rev-vdW-DF2//r²SCAN+rVV10 predicts that the etch step (*O)2SiF2 + F(g) → (*O)SiF3 + *O• (F• breaking the Si-O back bond, from the Si side; once the site has reacted with 1 HF) on F-covered α-cristobalite SiO2(101), 4.9 F per nm² (1.63 nm² supercell) (remark: r2SCAN+rVV10 missed its lab check on barriers; a barrierless path may exist; semilocal DFT tends to lower or remove radicals' barriers) has an activation barrier (from the adsorbed state) of -0.01 eV, a reverse barrier of 0.45 eV and an overall barrier (largest rise from any state to a later one) of 0.00 eV.